DFT results

* Al11W4 (P-1): r2SCAN C45 23.8 GPa, C46 -16.6 GPa, C56 1.0 GPa
* IrMnPtRh (Pmmm): r2SCAN average Bader charge of Mn 1.04 e, average Bader charge of Rh -0.10 e, average Bader charge of Ir -0.40 e, average Bader charge of Pt -0.54 e
* Dion–Jacobson layered perovskite LaNb2O7Rb (P4/mmm): r2SCAN shifted to the HSE06 gap index of refraction at 589 nm for light polarized perpendicular to the c-axis 2.05, nc(589 nm) 2.09
* C2NbY2 (C2/c): r2SCAN λ_dip (reflectance) 540 nm, minimum reflectance of the dip 32 %
* LiSe4V2 (C2/m): r2SCAN V/N 20 Å³ per atom
* NaBiB2O5 (C2): r2SCAN shifted to the HSE06 gap + spin-orbit coupling static index of refraction (electronic only) 1.79, ε∞ 3.22, RI at 589 nm 1.83, long-wavelength Δn 0.126, double refraction for 589 nm light 0.142, reciprocal dispersive power 29
* Al6Mg2Pt (P-3m1): r2SCAN λ_dip (reflectance) 490 nm, minimum reflectance of the dip 66 %
* PdYb3 (Pnma): r2SCAN V/N 28 Å³ per atom
* Ga4La (I4/mmm): r2SCAN plasma frequency 5.12 eV, Fermi velocity vF (rms) 8.31 ×10⁵ m/s, bulk resistivity × electron mean free path 17.0 ×10⁻¹⁶ Ω m², min. plasma freq. 2.93 eV, largest intraband plasma frequency 5.92 eV, product of bulk resistivity and mean free path (ρ0λ) along the optimal axis 13.2 ×10⁻¹⁶ Ω m²
* Br3CoCs (C2/m): r2SCAN+U+rVV10 V/N 34 Å³ per atom
* Br3Ce4ClO4 (Amm2): r2SCAN+rVV10 valence band effective density of states Nv at 300 K 8.2e+20 cm^-3, separation of the two highest valence bands in the VBM spin channel 0.02 eV
* FeGaMg14 (Amm2): r2SCAN average Bader charge of Fe -3.44 e, average Bader charge of Ga -2.75 e
* Au3Cu4Pt (I4/mmm): r2SCAN N(EF) including spin-orbit coupling 0.27 per eV per atom
* BiPd2SnSr (P4/nmm): r2SCAN Sr 4d partial density of states at the Fermi level per eV per Sr atom 0.47, Pd 4d partial density of states at the Fermi level per eV per Pd atom 0.33, Sn 5s partial density of states at the Fermi level per eV per Sn atom 0.096, Sn 5p partial density of states at the Fermi level per eV per Sn atom 0.41, Bi 6s partial density of states at the Fermi level per eV per Bi atom 0.037, Bi 6p partial density of states at the Fermi level per eV per Bi atom 0.71
* Ti4GeN3 (P63/mmc): r2SCAN plasma frequency 4.33 eV, Fermi velocity vF (rms) 4.26 ×10⁵ m/s, bulk resistivity × electron mean free path 12.0 ×10⁻¹⁶ Ω m², min. plasma freq. 4.17 eV, largest intraband plasma frequency 4.41 eV, product of bulk resistivity and mean free path (ρ0λ) along the optimal axis 11.2 ×10⁻¹⁶ Ω m²
* In10RhS10 (Pbam): r2SCAN+rVV10 V/N 24 Å³ per atom